DFT results

At the r2SCAN+rVV10 level, HfCl4 on the hydrogen-terminated diamond (111) surface (one H per top-layer C atom) (molecular adsorption, coverage 1.14 nm⁻²) shows an E_def(surface) of 0.00 eV, an adsorbate distortion energy of 0.00 eV, an adsorbate-surface interaction energy E_int at the adsorbed geometry of -0.39 eV, a nonlocal dispersion component of E_ads of -0.33 eV, a ΔE_ZPE on adsorption of 0.01 eV and a highest adsorbate harmonic frequency of 399 cm-1. At the r2SCAN level, the coherent (111) twin boundary in cubic Pt (Fm-3m, #225) (3% tensile strain normal to the plane, including the work done against the constant normal stress) (remark: rough) shows a normal displacement across the fault (positive for expansion) of 0.05 Å. According to ωB97X-D3(BJ), gaseous Ni(CO)3 (name: tricarbonylnickel) has a Hirshfeld charge on Ni of -0.02 e and a Hirshfeld charge per carbonyl ligand of 0.01 e. According to rev-vdW-DF2, the dissociation step *Ru(PF3)5 → *Ru(PF3)4 + *PF3 on O/Ru(0001) with 7.5 O atoms per nm² already on the surface (surface cell area 1.59 nm²) has a Ru-P bond length in the transition state (breaking bond) of 3.21 Å, a ν‡ (magnitude of the imaginary frequency, fixed slab) of 55 cm-1, a net charge on the adsorbate at the saddle point (Bader partitioning) of 0.42 e and a change in forward activation energy on including zero-point energy of -0.03 eV.